Computed values

Calculations on a periodically ordered alloy containing 1 Mg_Al per 8 Al lattice sites in AlN (No. 186) (WZ structure, P3m1 Al$_7$MgN$_8$ cell, charge state q = 0, tension ∥ [0001], other σ$_{ij}$ = 0) with r²SCAN yield a magnetic moment per 16-atom cell at 12.5% tensile strain of 1 μB, a magnetic moment per 16-atom cell at 14.2% tensile strain of 1 μB, a magnetic moment per 16-atom cell at 14.7% tensile strain of 1 μB, a magnetic moment per 16-atom cell at 15% tensile strain of 1 μB and a magnetic moment per 16-atom cell at 15.3% tensile strain of 1 μB.